HSE06 hybrid DFT predicts that a tungsten interstitial defect (W_{i}) in 4H-silicon carbide [P63mc, No. 186] (in the energetically most favorable arrangement on its migration route) (remark: a rival form or path lies close; not checked against measurements) has a lowest principal value of the force dipole tensor at defect charge q = 0 (positive when it dilates the crystal) of 6.8 eV, an intermediate eigenvalue of the elastic dipole tensor in charge state 0 (positive for lattice expansion) of 28.8 eV and a largest principal value of the elastic dipole tensor in charge state 0 (positive for lattice expansion) of 28.8 eV.
r2SCAN meta-GGA gives the copper–magnesium complex (Cu_{i}–Mg_{Hf}) in monoclinic hafnia (lowest-energy configuration for each charge state) (remark: not checked against measurements) a lowest principal value of the elastic dipole tensor for q = -1, EF = E_VBM (positive = expansive) of 2.2 eV, an elastic dipole tensor, middle principal component, q = -1, EF at VBM, positive if the defect expands the lattice of 5.1 eV and a highest principal component of the elastic dipole tensor, P_max (charge state -1, Fermi level at the valence band maximum, positive for expansion of the host) of 10.2 eV.
DD-r²SCAN predicts that tungsten substituting for aluminum (W_{Al}) in w-aluminum nitride (lowest-energy configuration for each charge state) (remark: not checked against measurements) has a lowest principal value of the elastic dipole tensor for q = +2, EF = E_VBM (positive = expansive) of 1.9 eV, an elastic dipole tensor, middle principal component, q = +2, EF at VBM, positive if the defect expands the lattice of 4.5 eV and a highest principal component of the elastic dipole tensor, P_max (charge state +2, Fermi level at the valence band maximum, positive for expansion of the host) of 14.7 eV.
r2SCAN meta-GGA gives Si on Zr's site next to a vacancy of O in monoclinic ZrO2 [P21/c] (in its lowest form at each charge) (remark: not checked against measurements) a lowest principal value of the force dipole tensor at defect charge q = 0 (positive when it dilates the crystal) of 0.4 eV, an intermediate eigenvalue of the elastic dipole tensor in charge state 0 (positive for lattice expansion) of 2.4 eV and a largest principal value of the elastic dipole tensor in charge state 0 (positive for lattice expansion) of 6.6 eV.